Simulation summary

Calculations on La2ScRh3Ge4 (P-4m2) with r²SCAN yield a shear modulus of 38.9 GPa, a Young's modulus of 105 GPa, a Poisson ratio of 0.35, a density of 7.75 g/cm³, a hydrostatic bulk modulus of 118 GPa and a universal anisotropy index of 0.34.
With r²SCAN, we obtain for Ni9Ge2Si (P4/mmm) an elastic constant (C11) of 325 GPa, an elastic constant (C12) of 172 GPa, an elastic constant (C13) of 172 GPa, an elastic constant (C33) of 323 GPa, an elastic constant (C44) of 128 GPa and an elastic constant (C66) of 129 GPa.